r2SCAN+rVV10 predicts that In<sub>3</sub>F<sub>5</sub> [Pm] has a bulk modulus of 58 GPa. r2SCAN+rVV10 gives AgHg<sub>2</sub>InSe<sub>4</sub> [I-42m] a bulk modulus of 51 GPa.